Simulation summary

Compound; Case; Functional; Remark; Isotropic hyperfine coupling constant A_iso of the 73Ge nucleus with the most spin density, charge state -1 [MHz]
a Ge vacancy near the interface of SiO2 on relaxed Si0.25Ge0.75(001); 2.1 Å into the Si0.25Ge0.75 from interface 2, at a site bonded to 2 Ge + 2 Si; HSE; "one site in one model; the carrier is trapped on other atoms nearby; this method missed its lab check"; -127.8